MgCdCoAs₂O₈ in P1, under biaxial strain of +0.8% in the (001) plane by AM05 (remark: doubtful: the gap is so narrow that the bands may be crossed or inverted) => theoretical band gap 0.0 eV